1. CaMgIn [Pnma, #62], neutral vacant Mg site, 24-atom cell, from the pure elements: HSE06 (remark: doubtful: it includes the strain energy of another functional's geometry) E_f 1.2 eV
2. copper peroxide [R-3m, #166], two-dimensional crystal, 1 layer: LDA+U work function Φ 7.9 eV
3. SnTe5, (100) surface slab, about 11 Å thick, with Se for the outermost Te: LDA work function Φ 5.7 eV
4. FrAg2CuSe2 [C2/m], neutral Ag vacancy, 24-atom cell: r2SCAN mean outward NN displacement Δr around the defect -0.036 angstrom, largest displacement of a host atom 0.133 angstrom
5. Ta2WMoSe8 [P1], Sb substituting for Se (site 7 of 8), 1 in 16: rVV10 density of states N(E) averaged over approximately EF ± 0.4 eV 0.551 states/eV per atom
6. SrCa2CuF8 [P-1, #2]: DD-r²SCANH calculated ε(lowest unoccupied) − ε(highest occupied) 10.07 eV, maximum local spin moment 0.888 μB
7. Be6NiZn [R-3m, #166], (11-20) face, 5.5 Å film: r²SCAN+rVV10 surface energy σ 2.0 J/m2
8. Hf4RhCu [P4/mmm, #123], Au atom occupying a Cu lattice site, 1 in 4: HSE06 density of states N(E) averaged over approximately EF ± 0.4 eV 0.473 states/eV per atom
9. SrSnS2 [P21/m, #11], (100) face, 8.4 Å film: vdW-DF2 conduction band minimum below the vacuum level 3.5 eV
10. Na2MoF6 [P-31m, #162], neutral interstitial Na, 27-atom cell, from the pure elements: PBEsol E_f -1.7 eV
11. Sc3RhGa3Si2 [P-62m], (10-10) surface, 5.7 Å film: r2SCAN surface energy σ 1.4 J/m2
12. SnTe2 [R-3m], sheet, 1 layer: SCAN+rVV10 density of states N(E) averaged over approximately EF ± 0.2 eV 0.374 states/eV per atom
13. Ti2Rh3Cu, (10-10) surface slab, about 7 Å thick ({211} on the underlying cubic axes), with Mn for the outermost Cu: r2SCAN work function Φ 3.9 eV
14. LiCrBr4 [P2/m, #10], two-dimensional crystal, 2 layers: r²SCAN+rVV10 average nearest-neighbour interatomic distance 2.530 angstrom, out-of-plane distance between the outermost atoms 8.975 angstrom, mean layer spacing 6.082 angstrom
15. VIr3 [Pm-3m, #221], Cu atom occupying an Ir lattice site, 1 in 24: r2SCAN a-axis lattice constant 3.804 angstrom, average distance from the dopant site to its 12 nearest neighbors 2.691 angstrom, volume change per atom -0.421 %
16. potassium dichromate [C2/c, #15], neutral vacant O site (site 4 of 4), 44-atom cell: r²SCAN+rVV10 net magnetic moment of the simulation cell (spin only) 2 μB, maximum local spin moment 1.419 μB